When Y<sub>2</sub>ScPd<sub>3</sub> (Cmcm) is calculated with DFT (r2SCAN), the modulus of elasticity in shear is 29 GPa and the Young's modulus of elasticity is 79 GPa.

We ran r2SCAN+rVV10 on ZnH(OH) (P2<sub>1</sub>) and found that its modulus of elasticity in shear is 14 GPa and its Young's modulus of elasticity is 35 GPa.

When Nb<sub>3</sub>Fe<sub>3</sub>Al<sub>2</sub> (R-3m) is calculated with DFT (r2SCAN), the modulus of elasticity in shear is 82 GPa and the Young's modulus of elasticity is 211 GPa.

When Sn<sub>2</sub>GeO<sub>6</sub> (P-42<sub>1</sub>m) is calculated with DFT (r2SCAN), the modulus of elasticity in shear is 109 GPa and the Young's modulus of elasticity is 280 GPa.

When Re2RuN (P-6m2) is calculated with DFT (r2SCAN), the modulus of elasticity in shear is 205 GPa and the Young's modulus of elasticity is 526 GPa.

We ran r2SCAN+rVV10 on In<sub>2</sub>HfO<sub>3</sub> (Pnma) and found that its modulus of elasticity in shear is 18 GPa and its Young's modulus of elasticity is 45 GPa.

When ScVN (P4/nmm) is calculated with DFT (r2SCAN), the modulus of elasticity in shear is 121 GPa and the Young's modulus of elasticity is 298 GPa.

We ran DFT (r2SCAN) on Pb2ZnSeF4 (Pmn21) and found that its modulus of elasticity in shear is 21 GPa and its Young's modulus of elasticity is 57 GPa.

When Si5O(AsO4)6 (P-31c) is calculated with DFT (r2SCAN), the modulus of elasticity in shear is 51 GPa and the Young's modulus of elasticity is 127 GPa.

We ran DFT (r2SCAN) on Pt3Ge2 (Cmcm) and found that its modulus of elasticity in shear is 54 GPa and its Young's modulus of elasticity is 149 GPa.

When In<sub>31</sub>NbSe<sub>32</sub> (R3m) is calculated with r2SCAN+rVV10, the modulus of elasticity in shear is 17 GPa and the Young's modulus of elasticity is 43 GPa.

When Cs<sub>2</sub>KYH<sub>6</sub> (P2<sub>1</sub>) is calculated with DFT (r2SCAN), the modulus of elasticity in shear is 9 GPa and the Young's modulus of elasticity is 23 GPa.

We ran DFT (r2SCAN) on HfCd (P4/nmm) and found that its modulus of elasticity in shear is 36 GPa and its Young's modulus of elasticity is 95 GPa.

When SrCaMgSi<sub>2</sub>O<sub>7</sub> (Cmm2) is calculated with DFT (r2SCAN), the modulus of elasticity in shear is 43 GPa and the Young's modulus of elasticity is 113 GPa.

We ran r2SCAN+rVV10 on ordered Hg<sub>0.5</sub>Cd<sub>0.5</sub>Te<sub>0.2</sub>S<sub>0.8</sub> (P2<sub>1</sub>) and found that its modulus of elasticity in shear is 14 GPa and its Young's modulus of elasticity is 39 GPa.

We ran DFT (r2SCAN) on Cd<sub>4</sub>Ti<sub>5</sub>N<sub>4</sub> (P-3m1) and found that its modulus of elasticity in shear is 80 GPa and its Young's modulus of elasticity is 199 GPa.